Calculated properties

Calculations on the (100) face of orthorhombic Ag$_{2}$PdSn [Pmmn, no. 59] (9.4 Å thick film) with r²SCAN yield an electron work function of 4.63 eV.